hexagonal ScGa(CN2)3 [P-6c2, hexagonal] was studied in DFT-r2SCAN, where its low-frequency dielectric constant equals 11.9.

hexagonal ZrReSi [P-62m, hexagonal] was studied in DFT-r2SCAN, where its electrical resistivity of a square nanowire 8 nm wide at room temperature (r2SCAN) equals 38.9 micro-ohm cm.

rhombohedral Lu2CBr2 [R-3m, rhombohedral] was studied in r2SCAN+D4, where its density ρ equals 7.78 g/cm3 and its formation energy with respect to competing phases equals -77 meV atom⁻¹.

Within r2SCAN+rVV10, orthorhombic GeTeS [I2_12_12_1, orthorhombic] (remark: without LO-TO splitting) is found to have a highest-frequency Γ mode without LO–TO splitting of 363 1/cm.